Crystal & Space group & Case & Functional & Remark & Result \\
\hline
Hf$_6$CO$_2$ & P$\bar{3}$1m, no. 162 & - & HSE & - & electronic DOS in a window of about ±0.4 eV centered on the Fermi energy 0.506 states/eV per atom; polycrystalline shear modulus in the Voigt-Reuss-Hill approximation 76.15 GPa; VRH Young's modulus 200.0 GPa; c$_{11}$ 304.2 GPa; c$_{12}$ 117.7 GPa; c$_{13}$ 111.4 GPa \\
InB$_5$P$_3$As$_3$ & Cm, no. 8 & - & r²SCAN & - & electronic DOS in a window of about ±0.4 eV centered on the Fermi energy 0.109 states/eV per atom \\
YB$_2$C & Pbam, no. 55 & substitutional S impurity at the B site (next to 1 B and 2 C), 1/16 substitution & BEEF-vdW & - & electronic DOS in a window of about ±0.4 eV centered on the Fermi energy 0.223 states/eV per atom \\
RuIr$_2$Si$_2$ & P$\bar{3}$m1, no. 164 & - & r²SCAN & - & electronic DOS in a window of about ±0.4 eV centered on the Fermi energy 0.531 states/eV per atom \\
ordered Mg$_{0.5}$Zn$_{0.5}$TiPd$_2$ & R$\bar{3}$m, no. 166 & neutral Pd vacancy (14-fold site), supercell of 32 atoms & HISS & - & electronic DOS in a window of about ±0.4 eV centered on the Fermi energy 0.542 states/eV per atom \\
MgSc$_2$Si$_2$ & P4/mbm, no. 127 & - & GGA-PBEsol & - & electronic DOS in a window of about ±0.4 eV centered on the Fermi energy 0.406 states/eV per atom \\
RhAl$_5$ & I4/mcm, no. 140 & neutral Al vacancy (2-fold site), supercell of 48 atoms & r²SCAN & - & electronic DOS in a window of about ±0.4 eV centered on the Fermi energy 0.329 states/eV per atom \\
Ti$_2$NbRh$_3$ & P4/mmm, no. 123 & neutral Rh vacancy (14-fold site), supercell of 24 atoms & GGA-PBEsol & - & electronic DOS in a window of about ±0.4 eV centered on the Fermi energy 0.872 states/eV per atom \\
Nb2GaC MAX phase & P63/mmc & Au substituting for Nb, 6.25% Au & vdW-DF3-opt1 & - & electronic DOS in a window of about ±0.4 eV centered on the Fermi energy 0.423 states/eV per atom \\
RuNi$_8$ & I4/mmm, no. 139 & neutral Ni vacancy (next to 10 Ni and 2 Ru), supercell of 27 atoms & GGA-PBEsol & - & electronic DOS in a window of about ±0.4 eV centered on the Fermi energy 1.505 states/eV per atom; spin polarization ratio near the Fermi energy -26.46 %; total spin magnetic moment of the cell 16.03 μ_B; maximum site-projected spin moment 1.026 μ_B \\
LaPtPdIn & R3m, no. 160 & substitutional Cd impurity at the In site, 1/8 substitution & GGA-PBEsol & - & electronic DOS in a window of about ±0.4 eV centered on the Fermi energy 0.486 states/eV per atom \\
Ti$_2$Ru$_3$Ga & P$\bar{3}$m1, no. 164 & neutral antisite Ti on the Ru sublattice (next to 1 Ga, 6 Ru and 7 Ti), supercell of 36 atoms & GGA-PBEsol & - & electronic DOS in a window of about ±0.4 eV centered on the Fermi energy 0.547 states/eV per atom \\
Co$_2$ZnSi & Fm$\bar{3}$m, no. 225 & substitutional Sb impurity at the Si site, 1/8 substitution & GGA-PBEsol & doubtful: the average over energy may be far from the value at the Fermi level itself, and can even change the other way & electronic DOS in a window of about ±0.4 eV centered on the Fermi energy 0.609 states/eV per atom \\
MnFe6CoB4 & Cmm2 & neutral C interstitial, 36-atom cell & HISS & - & electronic DOS in a window of about ±0.4 eV centered on the Fermi energy 0.228 states/eV per atom; spin polarization ratio near the Fermi energy -13.73 %; total spin magnetic moment of the cell 61.43 μ_B; maximum site-projected spin moment 3.459 μ_B \\
CaIn$_2$Ge$_2$ & P$\bar{3}$m1, no. 164 & substitutional Na impurity at the Ca site, 1/6 substitution & HSE & - & electronic DOS in a window of about ±0.4 eV centered on the Fermi energy 0.129 states/eV per atom \\
Ag3Au3Cu & Imm2 & - & HSE & - & electronic DOS in a window of about ±0.4 eV centered on the Fermi energy 0.225 states/eV per atom \\
Pt$_2$Al$_3$ & P$\bar{3}$m1, no. 164 & substitutional Pb impurity at the Pt site, 1/18 substitution & GGA-PBEsol & - & electronic DOS in a window of about ±0.4 eV centered on the Fermi energy 0.179 states/eV per atom \\
Ti$_2$Ag & I4/mmm, no. 139 & substitutional Ir impurity at the Ti site, 1/18 substitution & HSE & doubtful: this method may have relaxed the cell to another structure than the given one & electronic DOS in a window of about ±0.4 eV centered on the Fermi energy 0.533 states/eV per atom \\
Ta3Ru2Al & P4/mmm & neutral Ru vacancy, 24-atom cell & GGA-PBEsol & - & electronic DOS in a window of about ±0.4 eV centered on the Fermi energy 0.746 states/eV per atom \\
CsCl-type RuAl & - & substitutional Cd impurity at the Ru site, 1/16 substitution & GGA-PBEsol & - & electronic DOS in a window of about ±0.4 eV centered on the Fermi energy 0.696 states/eV per atom \\
YScPd & P31m, no. 157 & neutral Pd vacancy (9-fold site), supercell of 27 atoms & HSE & - & electronic DOS in a window of about ±0.4 eV centered on the Fermi energy 0.871 states/eV per atom \\
Ni$_2$Si & Pmmn, no. 59 & - & AM05 & - & electronic DOS in a window of about ±0.4 eV centered on the Fermi energy 0.449 states/eV per atom \\
NiRhF$_6$ & R$\bar{3}$, no. 148 & - & GGA-PBEsol & doubtful: the moment doesn't fit the electron count, so bands are partly filled on this k-mesh & electronic DOS in a window of about ±0.4 eV centered on the Fermi energy 0.728 states/eV per atom; spin polarization ratio near the Fermi energy -39.69 %; maximum site-projected spin moment 1.743 μ_B \\
WPd$_6$In & P4/mmm, no. 123 & - & LDA & - & electronic DOS in a window of about ±0.4 eV centered on the Fermi energy 0.664 states/eV per atom \\
Mg$_3$YZn$_3$ & P6$_3$/m, no. 176 & - & HISS & - & electronic DOS in a window of about ±0.4 eV centered on the Fermi energy 0.285 states/eV per atom \\
ordered Sn$_{0.4}$Ge$_{0.6}$ & C2/m, no. 12 & substitutional Si impurity at the Ge site (site 2 of 3), 1/18 substitution & optPBE-vdW & - & electronic DOS in a window of about ±0.4 eV centered on the Fermi energy 0.118 states/eV per atom \\
Pt2CuAl & P4/mmm & Ga substituting for Cu, 1 in 8 & r²SCAN+D3(BJ)-ATM & - & electronic DOS in a window of about ±0.4 eV centered on the Fermi energy 0.209 states/eV per atom \\
Ti3Ga5 & Pmmm & neutral Ga vacancy (site 1 of 4), 32-atom cell & r²SCAN & - & electronic DOS in a window of about ±0.4 eV centered on the Fermi energy 0.526 states/eV per atom \\
ZrNi$_2$Al$_5$ & C2/m, no. 12 & - & vdW-DF & - & electronic DOS in a window of about ±0.4 eV centered on the Fermi energy 0.303 states/eV per atom \\
Cr$_2$Ru$_4$BeSn & P4/mmm, no. 123 & - & LDA & doubtful & electronic DOS in a window of about ±0.4 eV centered on the Fermi energy 0.811 states/eV per atom; spin polarization ratio near the Fermi energy 9.33 %; maximum site-projected spin moment 1.755 μ_B; energy relative to the composition-weighted average of CrRu$_2$Sn and CrRu$_2$Be in their Fm$\bar{3}$m forms 59.11 meV/atom \\
Ba$_2$Ag$_4$BiAs$_3$ & P$\bar{4}$m2, no. 115 & neutral antisite Ag on the As sublattice (4-fold site), supercell of 30 atoms & HSEsol & - & electronic DOS in a window of about ±0.4 eV centered on the Fermi energy 0.232 states/eV per atom \\
TiNb3Mo4 & Pmmm & - & r²SCAN+SOC & - & electronic DOS in a window of about ±0.4 eV centered on the Fermi energy 0.934 states/eV per atom \\